Simulation summary

With r2SCAN molecular dynamics, we obtain for the recoil ejection of S from the surface of rearranged form of bare monoclinic HfO2(001), then modified (O replaced by S: 11.4 per nm²) (kick along the outward normal to the S atom, which has 6 S-Hf bonds to the surface and lies 1.84 Å below the highest atom, 1.06 nm² cell at 0 K, one trajectory after a recoil of 10.09 eV) a greatest force pulling the S back of 3.84 eV/Å, a rise of the S at the greatest force of 1.70 Å, an angle of its flight from the normal (as the S comes clear) of 61 degrees, a kinetic energy of its lateral motion (as the S comes clear) of 0.55 eV, a kinetic energy of the slab (as the S comes clear) of 1.70 eV and a largest displacement in the slab (as the S comes clear) of 0.44 Å.